First-principles data

Calculations on As substituting for S (4-fold site) in CaBiS2Br in C2/m (1 in 12) with DFT-PBEsol yield a substitution energy E_sub of 2.43 eV.

Calculations on triclinic NaIBr3 in P-1 with DFT (r2SCAN) (remark: doubtful: it includes the strain energy of another functional's geometry) yield a formation enthalpy of -0.89 eV/atom.

With DFT (r2SCAN), we obtain for rhombohedral In5Ga3NAs7 in R3 a theoretical density of 6.077 g/cc, an average nearest-neighbor distance of 2.413 angstrom, an a-axis lattice constant of 10.04 angstrom, a lattice constant c of 12.41 angstrom, an average Ga nearest-neighbor distance of 2.095 angstrom and an average In nearest-neighbor distance of 2.514 angstrom.

Calculations on a thin film exposing the (11-20) face of HgZn2S3 (thickness ≈ 8 Å, indices referred to the ordered cell) with DFT (r2SCAN) yield an ionization potential of 6.13 eV.